bare W(110), bis(ethylbenzene)molybdenum adsorbed, 1.13 nm² cell | transition-state theory on rev-vdW-DF2//r2SCAN+rVV10 (remark: this method missed its lab check on desorption; a lower, reacted state exists; a structure isn't fully relaxed; crowded by its periodic images; the adsorbed molecule has a nearly broken bond) | Arrhenius activation energy of molecular desorption (250 °C) 4.15 eV | log10 of the rate constant of molecular desorption in s⁻¹ (150 °C) -31.5 | log10 of the rate constant of molecular desorption in s⁻¹ (250 °C) -22.0 | log10 of the rate constant of molecular desorption in s⁻¹ (350 °C) -15.6 | log10 of the rate constant of molecular desorption in s⁻¹ (450 °C) -11.0